Simulation summary

reaction AlH3(N(CH3)3)* → AlH3* + N(CH3)3* on Ir(111) precovered with 2.5 Me-amd per nm², 1.61 nm² cell, Me-amd: N,N'-dimethylacetamidinate by optB88-vdW//rev-vdW-DF2 (remark: the same calculation in rev-vdW-DF2 missed its lab check on clean surfaces' barriers; the barrier may be too high, as the path starts above the reactants' lowest state) -> Ea,app (from the gas-phase reactant) -1.82 eV
ScAl7N8 (Cm), Au on Sc's site, an ordered alloy by DD-RSH-CAM -> r_min(Au–N), charge state q = +2 2.02 angstrom, off-centre displacement of the Au atom at charge +2 0.04 angstrom, r_min(Au–N), charge state q = +1 2.12 angstrom, off-centre displacement of the Au atom at charge +1 0.06 angstrom, r_min(Au–N), charge state q = 0 2.10 angstrom, off-centre displacement of the Au atom at charge 0 0.13 angstrom
sublimation Al2(C4H11OSi)2(CH2SiMe3)4(s) → Al2(C4H11OSi)2(CH2SiMe3)4(g) (C4H11OSi has SMILES C[Si](C)(C)C[O-], CH2SiMe3 has SMILES C[Si](C)(C)[CH2-]), hypothetical molecular crystal isostructural with its gallium counterpart, space group P-1, 2 formula units per primitive cell by rev-vdW-DF2 (remark: this method missed its lab check on differences between like compounds) -> vibrational zero-point energy of the vapour relative to the solid -4.2 kJ mol⁻¹
aqueous equilibrium [Ce(H2O)9]⁴⁺ + C2H4O7P2⁴⁻ ⇌ [Ce(C2H5O7P2)(OH)(H2O)4] + 4 H2O, ligand, in any protonation state: 1-hydroxyethane-1,1-diphosphonate by r2SCAN-D4/SMD//B3LYP-D4 with no outer waters (remark: the same calculation in ωB97M-V/SMD missed its lab check; the method's mean absolute error on like measurements is 10.1 log units) -> log10 of the association constant at 25 °C 61.3
the reaction (CH3)2NNH2* → CH3N(CH2)NH2* + H* on Mo(110) precovered with 2.3 (Cp) per nm², 1.75 nm² cell by harmonic transition-state theory on RPBE//rev-vdW-DF2 (remark: may be too fast, as any rise to the separated fragments isn't counted; the reactant is unbound in this method, so this means little) -> log10 of the forward rate constant in s⁻¹ at 200 °C 6.5, log10 of the forward rate constant in s⁻¹ at 300 °C 7.5, log10 of the forward rate constant in s⁻¹ at 400 °C 8.3
F + RhH(CO)4 → HF + Rh(CO)4 (abstraction, gas phase) by CCSD(T)//ωB97X-D3(BJ) (remark: the same calculation in ωB97M-V missed its lab check on transition metals' reaction enthalpies) -> enthalpy change of the reaction at 298 K -273.5 kJ mol⁻¹
fluorine-terminated rutile SnO2(110) at 9.3 F nm⁻², reaction Sn(CF3COO)4* → Sn vacancy + Sn(CF3COO)4(g) at a top Sn atom (originally bonded to 5 O and 1 F), 1.29 nm² slab cell by ωB97M-V//r2SCAN+rVV10 (remark: not checked against measurements; a state may be metastable; sensitive to the slab's thickness) -> ΔE_des of the etch product 3.66 eV
Ru_n (n = 5) on an α-cristobalite SiO2(101) slab carrying 4.9 surface NH2 groups/nm², most favorable lying-down configuration by r2SCAN+rVV10 (remark: may include a change of the surface itself; the surface is metastable, as it has a lower form; the flat form isn't level) -> Σq_Bader over the cluster atoms 0.09 e, total Hirshfeld spin moment of the cluster 2.0 μB
β-Si3N4(10-10) covered with NH2 (4.5 nm⁻²) and NH (4.5 nm⁻²), band of the rock of NH2 bonded to Si (4 modes per cell) at the reacting site before the step N-H* + Hf(NMe2)4 → N-Hf(NMe2)3* + HNMe2, 1.3 nm² per periodic cell by rev-vdW-DF2 (remark: not checked against measurements) -> out-of-plane IR intensity per cell 0.3 km/mol
Pb2ZrTiO6 (R3m), Co on Ti's site by DD-RSH-CAM -> r_min(Co–O), charge state q = +4 1.92 angstrom, off-centre displacement of the Co atom at charge +4 0.26 angstrom, r_min(Co–O), charge state q = +3 1.93 angstrom, off-centre displacement of the Co atom at charge +3 0.16 angstrom, r_min(Co–O), charge state q = -1 1.88 angstrom, off-centre displacement of the Co atom at charge -1 0.06 angstrom
amorphous Ga-Zn oxide (Ga:Zn = 5:1), Ga atom (bonded to 5 O; 3.80 Å from the defect) at interstitial H (charge +1; as a hydroxyl; nearest metals Ga at 2.4 Å, Ga at 2.4 Å, Ga at 2.8 Å, Ga at 3.0 Å and Ga at 3.1 Å) by HSE06 on r2SCAN geometries (remark: such values missed their lab check; a learned potential made the glass) -> C_Q(⁷¹Ga) -16.4 MHz
fluorinated m-HfO2(-111) (18.3 F/nm²), recoil ejection of HfF from the surface, outward-normal kick to HfF (3× Hf-O, 4× Hf-F surface bonds, Hf at −1.78 Å relative to the highest atom), 1.31 nm² cell area, 0 K, one trajectory, 13.84 eV recoil by r2SCAN molecular dynamics -> potential energy gained by the system at time 139.85 fs 8.25 eV, potential energy gained by the system at time 166.85 fs 8.60 eV, potential energy gained by the system at time 196.85 fs 8.49 eV, potential energy gained by the system at time 229.85 fs 8.82 eV
conversion of W(CO)6(g) + Si2H6(g) into WSi2(s) + 6 CO(g) + 3 H2(g) by CCSD(T) with measured sublimation enthalpies and rev-vdW-DF2's formation energy of the solid -> enthalpy change of the reaction at 298 K 1.04 eV
reaction Si3H8* → SiH3SiH2SiH2* + H* on Si-terminated CoSi2(111) precovered with 1.8 PF3 per nm², slab cell with a surface area of 1.12 nm² by harmonic transition-state theory on rev-vdW-DF2 (remark: this method missed its lab check on clean surfaces' barriers) -> log10 of the forward rate constant in s⁻¹ at 200 °C 6.9, log10 of the forward rate constant in s⁻¹ at 300 °C 7.8, log10 of the forward rate constant in s⁻¹ at 400 °C 8.4, log₁₀(k_−1/s⁻¹), reverse step, per site with θ = 1 for each reacting adsorbate, T = 300 °C 1.8, log10 of the reactive sticking coefficient at 300 °C, neglecting site blocking by the layer -3.6
InGaZnO4:V (R3m, 11.1% substitution on the Zn site, [V] = 1.4×10²¹ cm⁻³), Ga and Zn ordered into separate layers, periodic impurities in the neutral charge state, lattice vectors from r2SCAN before doping, SOC off by r²SCAN (remark: not checked against measurements) -> average energy of the spin-minority V d-derived level within the conduction band, referenced to the valence-band maximum 5.33 eV, minority-spin V d conduction-band level bottom above the VBM 4.94 eV, top of the minority-spin-channel V d band inside the conduction band, referenced to the VBM 6.02 eV, minority-spin V d-level occupancy in the CB 0.0 %, localisation on V of the minority-spin V d level resonant in the conduction band 56 %
indium(III) phosphide (InP) (F-43m), In-site Mn at the 90° P-core Shockley partial, Burgers vector 1/6⟨112⟩, line along ⟨110⟩, glide plane (111), core structure: glide set, with the double-period reconstruction, one defect per 16.7 Å of line by r²SCAN -> nearest-neighbor distance of Mn at the dislocation core, charge state -1 2.47 angstrom, Löwdin atomic charge of Mn at the dislocation core (defect charge state -1) 1.09 e, Hirshfeld μ(Mn), core site, charge state -1 4.41 μB, distance of the lowest-energy site from the dislocation core centre, charge state -1 1.1 angstrom, excess Voronoi volume of its most stable site in the clean dislocation core, for charge state -1 4.4 %